First-principles data

When a (0001)-oriented surface of KGdO2 (R-3m) is calculated with r2SCAN, the surface energy is 0.74 J/m2.

When La6FeTe8 (I-4) is calculated with r²SCAN+rVV10, the largest atomic moment is 1.79 μB, the magnetisation is 0.00 T and the lead of parallel spins over the best other order is -4.4 meV per magnetic atom.

When Pr2Ti2O7 (Fd-3m) is calculated with r2SCAN, the volume is 12.7 Å³/atom.

We ran r2SCAN on a Va_{O}× center in PbSm2ZrO7 (Ama2) (remark: 4f moments left out) and found that its change of the net moment by a vacancy is 0.00 μB.

When the (113) surface of TaNbCu2Al2 (Amm2) is calculated with r2SCAN, the surface energy is 2.42 J/m2.

We ran HSE06 on Na8CaZnW2N8 (C2) and found that its theoretical least direct gap is 2.82 eV, its theoretical band gap with spin-orbit coupling is 2.78 eV, its density is 4.27 g/cm³ and its energy above competing phases is 27 meV/atom.

We ran r²SCAN+rVV10 on MgZn2TeSe2 (I-4m2) and found that its formation energy is -0.91 eV/atom.

We ran r2SCAN on ZrTc4Ge2 (Cmmm) and found that its magnetic moment is 0.00 μB/atom.

We ran r2SCAN on a (010)-oriented surface of Fe2Al2Ge (C2/m) and found that its work function is 4.55 eV.

We ran r2SCAN on BaCu2O2 (I4_1/amd) (face: (1 1 6)) and found that its mean surface energy of the equilibrium shape is 0.71 J/m², its share of the equilibrium shape on its main form of face is 33 %, its flatness of the equilibrium shape is 1, its elongation of the equilibrium shape is 1, its sphericity of the equilibrium shape is 0.94 and its formation energy of a 5 nm particle is -1.402 eV per atom.

When ordered RhCd0.125Zn0.875Sb (Fm-3m) is calculated with r²SCAN+rVV10, the formation energy is -0.39 eV/atom.

We ran r²SCAN+rVV10 on Cs8Ga27As19 (R3) and found that its volume is 23.9 Å³/atom.

We ran r2SCAN on Rb2Os2O9 (C2/m) and found that its density is 5.06 g/cm³, its energy above competing phases is 4 meV/atom and its cohesive energy is 4.60 eV/atom.

When Mg7Cd5O12 (P-3m1) (gap: HSE06, wavelength: 589, thickness: 500) is calculated with an independent-particle absorption spectrum (r²SCAN, shifted to HSE06's gap), the theoretical height of the onset of absorption above the band gap is 0.92 eV, the refractive index at 589 nm is 2.08 and the birefringence at 589 nm is 0.041.

When Zr3Ti4N8 (R-3m) is calculated with the RPA on the volume (on r²SCAN's orbitals), the volume by the RPA is 11.08 Å³ per atom.

When B3AsO6 (Pa-3) is calculated with r2SCAN, the theoretical band gap is 5.85 eV.

When WSi7Se8S7F (P1) is calculated with HSE06, the theoretical least direct gap is 2.40 eV.

When ordered Hg0.75Zn0.25Se (I-42m) is calculated with r²SCAN+rVV10, the density is 7.50 g/cm³, the energy above competing phases is 24 meV/atom and the cohesive energy is 2.20 eV/atom.

We ran r2SCAN on Mg3Ga2Te4O18 (P321) and found that its volume is 10.9 Å³/atom.

When Li2MgGeTe4 (Pmn21) is calculated with r2SCAN, the density is 4.12 g/cm³, the energy above competing phases is 12 meV/atom and the cohesive energy is 2.95 eV/atom.

When IrGa2 (Fm-3m) is calculated with r2SCAN, the density is 10.85 g/cm³, the energy above competing phases is 71 meV/atom, the cohesive energy is 4.70 eV/atom and the states at Fermi level is 0.41 per eV per atom.

We ran r²SCAN+rVV10 on a (001)-oriented surface of CaSnTeSe (P4/mmm) and found that its surface energy is 0.42 J/m2.

We ran HSE06 on ScAlW3O12 (P2_13) and found that its theoretical least direct gap is 5.94 eV.

When the (12-32) surface of alpha-Hg (R-3m) is calculated with r²SCAN+rVV10, the surface energy is 0.51 J/m2.

When TiRe2FeAl2 (C2/m) is calculated with r²SCAN, from the Fermi surface, the mean plasma frequency is 2.92 eV.

We ran r2SCAN on the (111) surface of KBa4Sr3Ir4Ta4O24 (P-43m) and found that its surface energy is 1.53 J/m2.

We ran revTPSS on ScRu8Si7 (Pm-3m) and found that its magnetic moment is 0.00 μB/atom.

We ran r2SCAN on Ti14W4B4C17 (P-3m1) and found that its formation energy is -0.75 eV/atom.

When MoAlSi (Pnma) is calculated with r2SCAN, the magnetic moment is 0.00 μB/atom.

When Sr7CuPd8F48 (P-1) is calculated with HSE06, the theoretical band gap is 3.54 eV.

We ran r²SCAN+rVV10 on Sc2CI2 (P-3m1) and found that its volume is 23.1 Å³/atom.

We ran r2SCAN on a neutral Al vacancy in Sc6Al4B9 (P-3m1) and found that its change of the net moment by a vacancy is 0.00 μB.